Simulation summary

DFT-PBEsol predicts that RuAl2 in I4/mmm (at 12 GPa) has a lowest optical phonon at the zone centre (negative if imaginary) of 291.1 cm⁻¹.
MACE-MPA-0 (machine-learned potential) predicts that Ni2IrFe in Pmm2 has a lowest optical phonon at the zone centre (negative if imaginary) of 109.7 cm⁻¹.
SevenNet-l3i5 (machine-learned potential) gives MgPbSSe in R3m a lowest optical phonon at the zone centre (negative if imaginary) of 55.83 cm⁻¹.
DFT-PBE predicts that chalcopyrite GaCuSe2 ((001)-plane biaxial strain: +0.5%) has a lowest optical phonon at the zone centre (negative if imaginary) of 62.46 cm⁻¹.
PET-OMat-S (machine-learned potential) gives NiRuSi2 in P4/mmm (at p = 1.5 GPa) a lowest optical phonon at the zone centre (negative if imaginary) of 111.1 cm⁻¹.
DFT-PBEsol predicts that TiCoCu2 in P4mm has a lowest optical phonon at the zone centre (negative if imaginary) of 157.2 cm⁻¹.
r2SCAN+rVV10 gives VS2 in P-3m1 a lowest optical phonon at the zone centre (negative if imaginary) of 229.5 cm⁻¹.
DFT-PBE predicts that YbMg2Bi2 in P-3m1 (+1.2% biaxial strain in the (0001) plane) has a lowest optical phonon at the zone centre (negative if imaginary) of 55.08 cm⁻¹.
DFT-PBEsol predicts that wurtzite GaAs in P6_3mc (-1.6% axial strain in the [1-100] direction) has a lowest optical phonon at the zone centre (negative if imaginary) of 52.05 cm⁻¹.
DFT-PBE gives ZnBe3O4 in Amm2 (+1.5% axial strain in the [010] direction) a lowest optical phonon at the zone centre (negative if imaginary) of 115.6 cm⁻¹.
DFT-PBEsol predicts that Ti2CO2 in I-4m2 has a lowest optical phonon at the zone centre (negative if imaginary) of 165.9 cm⁻¹.
PET-MAD-S 1.6 (machine-learned potential) predicts that OsRuAl4 in C2/m has a lowest optical phonon at the zone centre (negative if imaginary) of 125.8 cm⁻¹.
DFT-r2SCAN predicts that PbTiO3 in Pm-3m (at 8 GPa) has a lowest optical phonon at the zone centre (negative if imaginary) of -98.89 cm⁻¹.
DFT (LDA) gives TiSi in Cmmm (+1.5% biaxial strain in the (001) plane) a lowest optical phonon at the zone centre (negative if imaginary) of 142.6 cm⁻¹.
PET-OMat-S (machine-learned potential) gives ReMgS4 in P2/m a lowest optical phonon at the zone centre (negative if imaginary) of 110.4 cm⁻¹.
CHGNet 0.3.0 (machine-learned potential) predicts that α-Pt2Si (+1.2% axial strain in the [100] direction) has a lowest optical phonon at the zone centre (negative if imaginary) of 80.85 cm⁻¹.
DFT-PBE predicts that HfTiCN in P4/mmm ((001)-plane biaxial strain: +2.25%) has a lowest optical phonon at the zone centre (negative if imaginary) of 208.6 cm⁻¹.
DFT-PBEsol gives NiCoFe2 in P4/mmm a lowest optical phonon at the zone centre (negative if imaginary) of 189.2 cm⁻¹.
AM05 predicts that a sheet of C (+4% uniaxial strain in its plane, at right angles to a shortest lattice vector, other dimensions held) has a lowest optical phonon at the zone centre (negative if imaginary) of 877.4 cm⁻¹.
GFN1-xTB (tight binding) gives 1T-NbSe2 in P-3m1 (under biaxial strain of -3% in the (0001) plane, other dimensions fixed) a lowest optical phonon at the zone centre (negative if imaginary) of 124.5 cm⁻¹.
GFN1-xTB (tight binding) gives PbSn2Si5 in Pm a lowest optical phonon at the zone centre (negative if imaginary) of 26.48 cm⁻¹.
PET-MAD-S 1.6 (machine-learned potential) predicts that ordered Hf0.5Ti0.5NiSn in Pmn2_1 ((100)-plane biaxial strain: +3%) has a lowest optical phonon at the zone centre (negative if imaginary) of 71.99 cm⁻¹.
DFT-PBEsol gives Al2GaP2As in Imm2 (sheared by +3% between the [001] and [100] axes) a lowest optical phonon at the zone centre (negative if imaginary) of 97.07 cm⁻¹.
r2SCAN+D3(BJ)-ATM predicts that Zr2LaNaO6 in Amm2 has a lowest optical phonon at the zone centre (negative if imaginary) of -72.44 cm⁻¹.
PBE+D3(BJ) predicts that AsSbSeTe2 in R3m has a lowest optical phonon at the zone centre (negative if imaginary) of 51.24 cm⁻¹.
DFT-PBE gives Zr2Pb3Se7 in I4/mmm a lowest optical phonon at the zone centre (negative if imaginary) of -82.30 cm⁻¹.
rigid-ion Morse (force field) predicts that TiZnNd2O6 in P4/mmm has a lowest optical phonon at the zone centre (negative if imaginary) of 48.94 cm⁻¹.
DFT-PBEsol predicts that AlBNAs in R3m ((0001)-plane biaxial strain: -2.25%) has a lowest optical phonon at the zone centre (negative if imaginary) of 152.2 cm⁻¹.
WC predicts that ordered AlAs0.5Sb0.5 in R3m has a lowest optical phonon at the zone centre (negative if imaginary) of 58.31 cm⁻¹.
MACE-MPA-0+D3(BJ) (machine-learned potential) predicts that GeZrO4 in R-3m (remark: doubtful: it relaxed to a cell whose proportions differ from the given one's by over 8%) has a lowest optical phonon at the zone centre (negative if imaginary) of -106.5 cm⁻¹.
DFT-PBEsol gives ordered CdS0.5Se0.5 in R3m a lowest optical phonon at the zone centre (negative if imaginary) of 36.48 cm⁻¹.
SevenNet-0 (machine-learned potential) predicts that NiCo2Ge6 in P-3m1 has a lowest optical phonon at the zone centre (negative if imaginary) of 49.31 cm⁻¹.